Computed values

polar orthorhombic (Pca21) Hf0.5Zr0.5O2 with Al on 6.25% of the cation sites and compensating vacancies on 1.56% of the O sites, (001) film at -3% biaxial strain, one quasi-random Hf15Zr15Al2O63 cell, uniform polarization reversal through the tetragonal structure
functional: DFT-PBEsol
remark: the same calculation in r2SCAN+rVV10 missed its lab check; real films switch at far lower fields
Ec,int from the path's maximum slope, forward direction: 10.7 MV/cm
intrinsic coercive field from the maximum slope of the switching path, backward: 9.5 MV/cm

Pca2₁ Hf₀.₅Zr₀.₅O₂ with 6.25% Ge on the cation sites, (111) film at 0% biaxial strain, one quasi-random Hf15Zr15Ge2O64 cell, uniform polarization reversal with oxygen crossing the cation planes, through Pbcm
functional: DFT (LDA)
remark: the same calculation in r2SCAN+rVV10 missed its lab check; real films switch at far lower fields
Ec,int from the path's maximum slope, forward direction: 17.4 MV/cm
intrinsic coercive field from the maximum slope of the switching path, backward: 18.8 MV/cm

polar orthorhombic (Pca21) Hf0.5Zr0.5O2 with Mg on 3.12% of the cation sites and compensating vacancies on 1.56% of the O sites, (001) film at +2% biaxial strain, one quasi-random Zr16Hf15MgO63 cell, uniform polarization reversal with the polar and spacer layers swapping roles
functional: DFT (LDA)
remark: the same calculation in r2SCAN+rVV10 missed its lab check; real films switch at far lower fields
Ec,int from the path's maximum slope, forward direction: 27.8 MV/cm
intrinsic coercive field from the maximum slope of the switching path, backward: 21.8 MV/cm

polar Pca2₁ Hf₀.₅Zr₀.₅O₂ with cation-site fractions of 3.12% La and 3.12% Ta, stress-free, one quasi-random Hf15Zr15LaTaO64 cell, uniform polarization reversal with oxygen crossing the cation planes, through Pbcm
functional: DFT (LDA)
remark: the same calculation in r2SCAN+rVV10 missed its lab check; real films switch at far lower fields
Ec,int from the path's maximum slope, forward direction: 16.8 MV/cm
intrinsic coercive field from the maximum slope of the switching path, backward: 17.8 MV/cm

wurtzite AlN with Ca on 4.17% of the cation sites and Hf on 4.17% of the cation sites, stress-free, one quasi-random Al44Ca2Hf2N48 cell, uniform polarization reversal through the layered hexagonal structure
functional: DFT-r2SCAN
remark: the same calculation in r2SCAN+rVV10 missed its lab check; real films switch at far lower fields
Ec,int from the path's maximum slope, forward direction: 27.7 MV/cm
intrinsic coercive field from the maximum slope of the switching path, backward: 27.5 MV/cm

HfO₂ (polar orthorhombic Pca2₁) doped with Ba on 3.12% of the cation sublattice and charge-balanced by vacancies on 1.56% of O sites, (111) film at -3% biaxial strain, one quasi-random Hf31BaO63 cell, uniform polarization reversal with oxygen crossing the cation planes, through Pbcm
functional: DFT-PBEsol
remark: the same calculation in r2SCAN+rVV10 missed its lab check; real films switch at far lower fields
Ec,int from the path's maximum slope, forward direction: 17.4 MV/cm
intrinsic coercive field from the maximum slope of the switching path, backward: 20.9 MV/cm

polar orthorhombic (Pca21) HfO2 with Sr on 3.12% of the cation sites and compensating vacancies on 1.56% of the O sites, (111) film at +3% biaxial strain, one quasi-random Hf31SrO63 cell, uniform polarization reversal with the polar and spacer layers swapping roles
functional: r2SCAN+rVV10
remark: this method missed its lab check; real films switch at far lower fields
Ec,int from the path's maximum slope, forward direction: 10.4 MV/cm
intrinsic coercive field from the maximum slope of the switching path, backward: 10.4 MV/cm

wurtzite Al0.75Sc0.25N with Y on 2.08% of the cation sites, stress-free, one quasi-random Al35Sc12YN48 cell, uniform polarization reversal through the layered hexagonal structure
functional: DFT-r2SCAN
remark: the same calculation in r2SCAN+rVV10 missed its lab check; real films switch at far lower fields
Ec,int from the path's maximum slope, forward direction: 18.6 MV/cm
intrinsic coercive field from the maximum slope of the switching path, backward: 17.8 MV/cm

polar Pca2₁ Hf₀.₅Zr₀.₅O₂ with cation-site fractions of 12.5% Sc and 12.5% Ta, stress-free, one quasi-random Hf12Zr12Sc4Ta4O64 cell, uniform polarization reversal with oxygen crossing the cation planes, through Pbcm
functional: DFT (LDA)
remark: the same calculation in r2SCAN+rVV10 missed its lab check; real films switch at far lower fields
Ec,int from the path's maximum slope, forward direction: 17.8 MV/cm
intrinsic coercive field from the maximum slope of the switching path, backward: 17.0 MV/cm

polar orthorhombic (Pca21) ZrO2 with Ge on 6.25% of the cation sites, (001) film at +2% biaxial strain, one quasi-random Zr30Ge2O64 cell, uniform polarization reversal with the polar and spacer layers swapping roles
functional: DFT-PBEsol
remark: the same calculation in r2SCAN+rVV10 missed its lab check; real films switch at far lower fields
Ec,int from the path's maximum slope, forward direction: 23.4 MV/cm
intrinsic coercive field from the maximum slope of the switching path, backward: 27.9 MV/cm

polar Pca2₁ HfO₂ with cation-site fractions of 12.5% In and 12.5% Nb, stress-free, one quasi-random Hf24In4Nb4O64 cell, uniform polarization reversal with oxygen crossing the cation planes, through Pbcm
functional: DFT (LDA)
remark: the same calculation in r2SCAN+rVV10 missed its lab check; real films switch at far lower fields
Ec,int from the path's maximum slope, forward direction: 18.2 MV/cm
intrinsic coercive field from the maximum slope of the switching path, backward: 16.7 MV/cm

w-AlN:Lu with Lu at 33.3% of cation sites, (0001) film at +1% biaxial strain, one quasi-random Al32Lu16N48 cell, uniform polarization reversal through the layered hexagonal structure
functional: DFT (LDA)
remark: the same calculation in r2SCAN+rVV10 missed its lab check; real films switch at far lower fields
Ec,int from the path's maximum slope, forward direction: 21.5 MV/cm
intrinsic coercive field from the maximum slope of the switching path, backward: 21.5 MV/cm